Formula; Symmetry; System; Theory; Remark; Result; measured
FePd; R-3m; -3% biaxial strain in the (10-10) plane, other dimensions held; DFT (PBE); -; magnetic moment 1.61 μB/atom; unstrained FePd (disordered fcc, Fm-3m): saturation moment per atom = 1.5 μB (298 K, atomically disordered)
trigonal Pd1 Pt2; P-3m1; -; EAM (force field); without LO-TO splitting; ω_max(Γ) 177 cm-1; -